Computed values

compound; symmetry; system; functional; quadrupole coupling constant C_Q(²⁷Al) [MHz]; η_EFG; ∫(ρ↑ − ρ↓) dV over the atom's Voronoi cell [electrons]; s-projected spin magnetization within the atom's PAW sphere [electrons]; atomic p spin population ρ_p (PAW sphere) [electrons]
wurtzite aluminum nitride; P63mc; palladium substituting for aluminum, charge +1, spin 1, about C3v symmetry, nucleus: Al with 4 N at 1.87 to 1.93 Å, 3.19 Å from the atom with the most spin, mean of 3 alike; DFT-HSE06; 4.27; 0.76; 0.003; 0.001; 0.002